DFT results

Calculations on zircon-type ErO4P (for T = 600 K) with r²SCAN yield a frequency at which the normalised accumulated lattice thermal conductivity for 100 nm crystallites reaches 50% of 82 cm-1 and a frequency at which the normalised accumulated lattice thermal conductivity for 100 nm crystallites reaches 90% of 287 cm-1. Calculations on AsBaO6V in P21/c, No. 14 (for T = 300 K) with r²SCAN yield a frequency at which the normalised accumulated lattice thermal conductivity for 100 nm crystallites reaches 50% of 47 cm-1 and a frequency at which the normalised accumulated lattice thermal conductivity for 100 nm crystallites reaches 90% of 210 cm-1. With r2SCAN+rVV10, we obtain for Ba2S8Sn3 in C2/m, No. 12 (for T = 600 K) a frequency at which the normalised accumulated lattice thermal conductivity for 100 nm crystallites reaches 50% of 37 cm-1 and a frequency at which the normalised accumulated lattice thermal conductivity for 100 nm crystallites reaches 90% of 108 cm-1. Calculations on Mg2MnO4 in Cmmm, No. 65 (for T = 600 K) with r2SCAN+U yield a frequency at which the normalised accumulated lattice thermal conductivity for 100 nm crystallites reaches 50% of 188 cm-1 and a frequency at which the normalised accumulated lattice thermal conductivity for 100 nm crystallites reaches 90% of 429 cm-1. Calculations on CaGe2MgO6 in C2/c, No. 15 (for T = 600 K) with r²SCAN yield a frequency at which the normalised accumulated lattice thermal conductivity for 100 nm crystallites reaches 50% of 96 cm-1 and a frequency at which the normalised accumulated lattice thermal conductivity for 100 nm crystallites reaches 90% of 372 cm-1. With r2SCAN+rVV10, we obtain for MnSe3Zr in P21/m, No. 11 (for T = 300 K) a frequency at which the normalised accumulated lattice thermal conductivity for 100 nm crystallites reaches 50% of 51 cm-1 and a frequency at which the normalised accumulated lattice thermal conductivity for 100 nm crystallites reaches 90% of 147 cm-1. Calculations on Nowotny–Juza AsCdLi (for T = 300 K) with r²SCAN yield a frequency at which the normalised accumulated lattice thermal conductivity for 100 nm crystallites reaches 50% of 49 cm-1 and a frequency at which the normalised accumulated lattice thermal conductivity for 100 nm crystallites reaches 90% of 74 cm-1. Calculations on O6Pt3Zn in Cmmm, No. 65 (for T = 600 K) with r²SCAN yield a frequency at which the normalised accumulated lattice thermal conductivity for 100 nm crystallites reaches 50% of 96 cm-1 and a frequency at which the normalised accumulated lattice thermal conductivity for 100 nm crystallites reaches 90% of 392 cm-1. Calculations on I-Cu2MoS4 (for T = 600 K) with r2SCAN+rVV10 yield a frequency at which the normalised accumulated lattice thermal conductivity for 100 nm crystallites reaches 50% of 63 cm-1 and a frequency at which the normalised accumulated lattice thermal conductivity for 100 nm crystallites reaches 90% of 129 cm-1. With r²SCAN, we obtain for RbS4Y in P4/nbm, No. 125 (for T = 300 K) a frequency at which the normalised accumulated lattice thermal conductivity for 100 nm crystallites reaches 50% of 74 cm-1 and a frequency at which the normalised accumulated lattice thermal conductivity for 100 nm crystallites reaches 90% of 174 cm-1. With r²SCAN, we obtain for CaGeO5Zr in P-1, No. 2 (for T = 600 K) a frequency at which the normalised accumulated lattice thermal conductivity for 100 nm crystallites reaches 50% of 114 cm-1 and a frequency at which the normalised accumulated lattice thermal conductivity for 100 nm crystallites reaches 90% of 575 cm-1. Calculations on Sr2FeF7 in P21/c (at 300 K) with r2SCAN+U yield a frequency at which the normalised accumulated lattice thermal conductivity for 100 nm crystallites reaches 50% of 53 cm-1 and a frequency at which the normalised accumulated lattice thermal conductivity for 100 nm crystallites reaches 90% of 149 cm-1.